Simulation summary

Formula, Space group, Case, Functional, Result, experimental value
K2OsBr6, Fm-3m, "neutral Os vacancy, 36-atom cell, from the pure elements", PET-OMat-S (machine-learned potential), defect formation enthalpy ΔHf 2.74 eV, -
tetragonal NbWAl6, "P4/mmm, #123", "Nb_Al⁰ (next to 8 Al, 2 Nb and 2 W), 32-atom cell", LDA, DOS within ~0.4 eV of EF 0.418 states/eV per atom, -
hexagonal InGaO3, "P63/mmc, #194", "(10-10)-oriented surface, 11.4 Å film", HSE06@PBE, calculated smallest valence-to-conduction band gap at the same k-point 2.859 eV, "bulk InGaO3 (β-Ga2O3 type, C2/m): band gap 3.3 eV (approximate)"
ferroelectric LiNbO3, "R3c, #161", -, PBEsol, calculated E_gap 3.47 eV, "optical gap 3.68 eV (direct, stoichiometric composition)"
CdSiAs2, -, "(11-20)-oriented slab, about 8 Å thick (on the ordered crystal's own axes), with Bi for the outermost As", HSEsol, ionization potential (IP) 4.81 eV, -
rhombohedral RuRh, "R-3m, #166", -, PBEsol, DOS within ~0.2 eV of EF 0.978 states/eV per atom; average Fermi velocity 6.278 10⁵ m/s, -
rhombohedral Al2O3, "R3m, #160", "(11-20)-oriented surface, 7.5 Å film", PBEsol, surface energy 1.68 J m⁻², Al2O3 (phase not stated): mean surface energy 0.905 J/m² (polycrystal)
hexagonal NaBeSb, "P63/mmc, #194", under -1.6% of biaxial strain in the (0001) plane, HSE06, calculated largest energy gap near the Fermi level 1.425 eV; calculated E_LUMO − E_HOMO 1.425 eV, -